Q: What does DD-PBE0 on HSE06 geometries give for Ge on Al's site next to S on N's site in wurtzite AlN (P63mc) (charge +1, spin 1/2, about Cs symmetry, nucleus: S with 3 Al at 2.23 to 2.27 Å and 1 Ge at 2.34 Å, part of the defect, 2.34 Å from the atom with the most spin) (remark: this charge is never the stable one)?
A: The quadrupole coupling eQVzz/h of ³³S is -6.05 MHz and the net spin on the atom (in its Voronoi cell) is -0.004 electrons.